PBEsol gives Fe4Rh5Zn(101) surface in P4/mmm (thickness t = 11.6 Å) a net magnetic moment μ of 1.73 μB/atom. r2SCAN gives a neutral vacant Nb site (site 2 of 3) in Ta5Nb3C2N2 in P3m1 (48-site supercell) an average outward displacement of the defect's nearest neighbors of 0.026 Å and a maximum atomic displacement in the host lattice of 0.070 Å. r2SCAN predicts that PtAg8 in I4/mmm has a cell volume per atom of 17.0 A^3/atom. PBEsol gives Pb2OF2 in P42/nmc a calculated Eg^dir of 2.952 eV. r2SCAN predicts that BaSnS3 in Pnma has an E_f of -1.35 eV/atom. r2SCAN+rVV10 gives a neutral O interstitial in MoPt2 in Cmcm (36-atom cell, Pt-rich) a formation enthalpy of 1.32 eV. PBEsol gives Ta2Co3Au2 in R-3m (remark: without LO-TO splitting) a top zone-centre optical mode of 246 cm⁻¹. PBEsol gives W substituting for Ta in Ta4CuTe4Se4 in I-4m2 (sublattice concentration 1/8) a near-Fermi-level density of states (DOS, window half-width ≈ 0.4 eV) of 0.517 states/eV per atom.